Calculated properties

Q: What does DD-PBE0 on HSE06 geometries give for the Ti_Zr-C_O associate in m-ZrO₂ (charge +1, spin 1/2, on the O site with 3 Zr at a mean 2.09 Å, about C1 symmetry, nucleus: Zr with 6 O at 2.04 to 2.28 Å and 1 C at 2.39 Å, 2.39 Å from the atom with the most spin) (remark: not checked against measurements; this charge is never the stable one; the sign means little, as η is near 1)?
A: The ⁹¹Zr nuclear quadrupole coupling constant (NQCC) is -25.1 MHz.

Q: What does HSE06 give for F on O's site next to La on Zr's site in HfZrO4 (Pc) (polar orthorhombic phase, Hf and Zr in alternate (001) planes, charge -1, spin 1/2, on the O site with 1 Hf and 2 Zr at a mean 2.11 Å, about C1 symmetry, nucleus: Zr with 6 O at 2.11 to 2.42 Å and 1 F at 2.17 Å, with the most spin) (remark: not checked against measurements; this charge is never the stable one)?
A: The ⁹¹Zr nuclear quadrupole coupling constant (NQCC) is 21.9 MHz and the electric field gradient asymmetry parameter is 0.14.

Task: estimate the r2SCAN on HSE06 geometries result for the Zr_C defect in C (Fd3̄m) (charge -1, spin 1/2, about D2d symmetry, nucleus: Zr with 12 C at 1.93 to 2.60 Å, part of the defect and with the most spin) (remark: not checked against measurements).
Answer: ⁹¹Zr nuclear quadrupole coupling constant (NQCC) -16.9 MHz

Q: What does PBEsol on HSE06 geometries give for the Hᵢ-Vac_O associate in zircon (ZrSiO₄) (charge 0, spin 1/2, about Cs symmetry, nucleus: Zr with 7 O at 2.14 to 2.29 Å, with the most spin) (remark: not checked against measurements; this charge is never the stable one)?
A: The ⁹¹Zr nuclear quadrupole coupling constant (NQCC) is 13.4 MHz.

Q: What does HSE06 give for the Zr_Y-Zr_Y associate in bixbyite Y₂O₃ (charge -1, spin 1/2, on the Y site with 6 O at a mean 2.28 Å and the Y site with 6 O at a mean 2.28 Å, about C1 symmetry, nucleus: Zr with 6 O at 2.10 to 2.81 Å, part of the defect, 3.49 Å from the atom with the most spin) (remark: not checked against measurements)?
A: The ⁹¹Zr nuclear quadrupole coupling constant (NQCC) is -55.8 MHz and the electric field gradient asymmetry parameter is 0.29.

Q: What does HSE06 give for the Zr_Ga defect in 3C-GaP (charge -1, spin 1, about Td symmetry, nucleus: Zr with 4 P at 2.51 to 2.52 Å, part of the defect and with the most spin) (remark: not checked against measurements)?
A: The ⁹¹Zr nuclear quadrupole coupling constant (NQCC) is 0.00 MHz.